r2SCAN+U predicts that Ni7Ti2O11 in C2/m, #12 has a V/N of 10.2 Å³ per atom.
r2SCAN+rVV10 predicts that LaYAg2As4 in Cm, #8 has a V/N of 21.4 Å³ per atom.